DFT results

monoclinic HfTaO4 (P21/c) by r2SCAN (remark: doubtful) -> N(E) within ~0.4 eV of EF 0.466 states/eV per atom
hexagonal Sr2Ag5Zn5 (P6mm), +1.5% biaxial strain in the (0001) plane, other dimensions held by PW91 (remark: doubtful) -> N(E) within ~0.4 eV of EF 0.471 states/eV per atom
orthorhombic CrFePtNi (Pmm2), +1.5% biaxial strain in the (100) plane by PBEsol -> N(E) within ~0.4 eV of EF 0.982 states/eV per atom, maximum site-projected spin moment 2.530 μ_B, strain-induced change in total energy 7.886 meV atom⁻¹, average in-plane stress (tensile positive) 6.757 GPa
tetragonal Ta3Nb4Ru7 (P4mm) by PBE -> N(E) within ~0.4 eV of EF 0.910 states/eV per atom
monoclinic Sn7Se6Te (C2/m), on the lattice of Ge7Se6Te by LDA -> N(E) within ~0.4 eV of EF 0.149 states/eV per atom
monoclinic VNb2TaO8 (P2/m), -1% biaxial strain in the (100) plane by PBE (remark: doubtful) -> N(E) within ~0.4 eV of EF 0.447 states/eV per atom, near-EF spin polarization 34.10 %
trigonal RuCu9Al2 (P-3m1), at 2.5 GPa by r2SCAN -> N(E) within ~0.4 eV of EF 0.449 states/eV per atom
orthorhombic TiW2NbO8 (Pmmm), +1% uniaxial strain along [010] by PBEsol -> N(E) within ~0.4 eV of EF 0.476 states/eV per atom, strain-induced change in total energy 1.610 meV atom⁻¹, stress along the uniaxial loading direction (positive for tension) 4.982 GPa
orthorhombic Sb7GaP4As4 (Pmm2), on the lattice of In7GaP4As4 by PBE (remark: doubtful) -> N(E) within ~0.4 eV of EF 0.476 states/eV per atom
orthorhombic BaSrRu2O6 (Pmma), Pmma order with 33% unlike pairs by PBE -> N(E) within ~0.4 eV of EF 0.528 states/eV per atom, near-EF spin polarization -13.94 %, maximum site-projected spin moment 1.171 μ_B
hexagonal molybdenum diboride (MoB2) (P63/mmc), +2.25% uniaxial strain along [1-100] by LAK -> N(E) within ~0.4 eV of EF 0.268 states/eV per atom
Ti3Nb3Al2C4 (P-3m1) by PBEsol -> N(E) within ~0.4 eV of EF 0.322 states/eV per atom
VTa2NbO8 (Cmm2), +2% biaxial strain in the (001) plane by LAK -> N(E) within ~0.4 eV of EF 0.188 states/eV per atom, near-EF spin polarization 40.69 %, maximum site-projected spin moment 2.243 μ_B
W2GeSiO8 (C2/m) by PBEsol -> N(E) within ~0.4 eV of EF 0.283 states/eV per atom
NbW3S8 (Pmm2) by GFN1-xTB (tight binding) -> N(E) within ~0.4 eV of EF 0.309 states/eV per atom
monoclinic ordered Si0.5Ge2.5Sb4 (Pm) by r2SCAN (remark: doubtful) -> N(E) within ~0.4 eV of EF 0.313 states/eV per atom